Calculated properties

| Compound | System | Functional | Remark | IIR per cell (E ⊥ surface) [km/mol] |
|---|---|---|---|---|
| hydroxylated (101) face of α-cristobalite SiO2 with 4.9 OH nm⁻² present as single silanols | band of the bend of OH bonded to Si (mixed with the bend of OH bonded to Mo; Mo-O stretch of O bonded to Mo; the higher in wavenumber of 2 such; one mode per cell) at the reacting site after the step O-MoOCl3* + H2O → O-MoOCl2(OH)* + HCl (earlier: MoOCl4 binds at O-H and loses Cl as HCl), 1.6 nm² cell | GGA-PBEsol | not checked against measurements; the product may have lower forms | 200 |